{"compound": "Al2CaC2", "space_group": "P2/m", "method": "PBE", "density of states within about 0.2 eV of the Fermi level [states/eV per atom]": 0.275}
{"compound": "NbSe2 (niobium diselenide)", "space_group": "P63/mmc", "system": "2D sheet, 2-layer", "method": "r2SCAN", "density of states within about 0.2 eV of the Fermi level [states/eV per atom]": 0.841}
{"compound": "Ni3Cu2Al5", "space_group": "P4/mmm", "system": "(110) surface, 4.1 Å film", "method": "PBE", "density of states within about 0.2 eV of the Fermi level [states/eV per atom]": 0.431}
{"compound": "NiCoFe (010) surface", "space_group": "Imm2", "system": "7.0-Å-thick slab", "method": "PBE", "density of states within about 0.2 eV of the Fermi level [states/eV per atom]": 1.145, "spin polarisation near the Fermi level [%]": -72.41, "largest spin moment on one atom [μB]": 2.935}
{"compound": "Al5In (010) surface", "space_group": "C2/m", "system": "9.1-Å-thick slab", "method": "PBE", "remark": "doubtful", "density of states within about 0.2 eV of the Fermi level [states/eV per atom]": 0.583}
{"compound": "fluorite-type scandium dihydride (110) surface", "system": "5.0-Å-thick slab", "method": "r2SCAN", "density of states within about 0.2 eV of the Fermi level [states/eV per atom]": 0.405}
{"compound": "rock-salt ThN", "space_group": "Fm-3m", "system": "(001) surface, 5.1 Å film", "method": "r²SCAN+rVV10", "density of states within about 0.2 eV of the Fermi level [states/eV per atom]": 1.015}
{"compound": "Au", "system": "(110) film, about 9 Å thick, with Cu for the outermost Au", "method": "LDA", "density of states within about 0.2 eV of the Fermi level [states/eV per atom]": 0.325}
{"compound": "Hf2Te3S3", "space_group": "Pm", "method": "PBE+D3(BJ)", "density of states within about 0.2 eV of the Fermi level [states/eV per atom]": 0.166}
{"compound": "rutile chromium dioxide (100) surface", "space_group": "P42/mnm", "system": "11.0-Å-thick slab", "method": "PBEsol", "density of states within about 0.2 eV of the Fermi level [states/eV per atom]": 0.350, "spin polarisation near the Fermi level [%]": 99.89, "largest spin moment on one atom [μB]": 2.115}
{"compound": "α-tin monoxide", "space_group": "P4/nmm", "method": "LDA (VWN)", "density of states within about 0.2 eV of the Fermi level [states/eV per atom]": 0.032}
{"compound": "Ni2Co2Fe (110) surface", "space_group": "I4/mmm", "system": "7.0-Å-thick slab", "method": "PBE", "density of states within about 0.2 eV of the Fermi level [states/eV per atom]": 1.236, "spin polarisation near the Fermi level [%]": -73.68, "largest spin moment on one atom [μB]": 2.929}
{"compound": "HfTiC2", "space_group": "R-3m", "method": "PBEsol", "density of states within about 0.2 eV of the Fermi level [states/eV per atom]": 0.151, "mean Fermi velocity [10⁵ m/s]": 5.733}
{"compound": "MoRuN2", "space_group": "P63/mmc", "system": "(11-20) surface, 5.7 Å film", "method": "PBEsol", "density of states within about 0.2 eV of the Fermi level [states/eV per atom]": 0.606}
{"compound": "TiHf2N3 (001) surface", "space_group": "I4/mmm", "system": "6.7-Å-thick slab", "method": "PBE", "density of states within about 0.2 eV of the Fermi level [states/eV per atom]": 0.412}
{"compound": "C40 TaSi2", "space_group": "P6222", "system": "(0001) surface, 6.6 Å film", "method": "PBEsol", "density of states within about 0.2 eV of the Fermi level [states/eV per atom]": 0.841}
{"compound": "NiCu2", "space_group": "C2/m", "method": "PBEsol", "density of states within about 0.2 eV of the Fermi level [states/eV per atom]": 0.598}
{"compound": "fluorite-type cobalt disilicide (111) surface", "space_group": "Fm-3m", "system": "15.5-Å-thick slab", "method": "LDA", "density of states within about 0.2 eV of the Fermi level [states/eV per atom]": 0.472}
{"compound": "AgCuAl2", "space_group": "P4mm", "method": "PBEsol", "density of states within about 0.2 eV of the Fermi level [states/eV per atom]": 0.365, "mean Fermi velocity [10⁵ m/s]": 8.565}
{"compound": "Ga2CdPdSr (100) surface", "space_group": "P4/nmm", "system": "4.4-Å-thick slab", "method": "PBE", "remark": "doubtful", "density of states within about 0.2 eV of the Fermi level [states/eV per atom]": 0.722}
{"compound": "Mo2W3Nb2 (001) surface", "space_group": "C2/m", "system": "14.0-Å-thick slab", "method": "r2SCAN", "density of states within about 0.2 eV of the Fermi level [states/eV per atom]": 0.671}
{"compound": "corundum vanadium(III) oxide", "method": "PBEsol", "remark": "doubtful", "density of states within about 0.2 eV of the Fermi level [states/eV per atom]": 0.303, "spin polarisation near the Fermi level [%]": 19.34}
{"compound": "CoMoGe2", "space_group": "P21", "method": "PBE", "density of states within about 0.2 eV of the Fermi level [states/eV per atom]": 0.859}
{"compound": "rock-salt cadmium oxide", "method": "r²SCAN+rVV10", "density of states within about 0.2 eV of the Fermi level [states/eV per atom]": 0.061}